Calculated properties

* NiPb2 (space group Pnnm): AM05 N(E) within ~0.2 eV of E_F 0.586 states/eV per atom
* CoNiSi2Bi2 (space group R3m): r2SCAN meta-GGA N(E) within ~0.2 eV of E_F 0.489 states/eV per atom
* face-centered cubic Au, 8 GPa: LDA+SOC N(E) within ~0.2 eV of E_F 0.290 states/eV per atom, mean Fermi speed 13.09 10⁵ m/s
* Al2GaPAs2 (space group Immm), at 2 GPa: DFT (PBE) N(E) within ~0.2 eV of E_F 0.382 states/eV per atom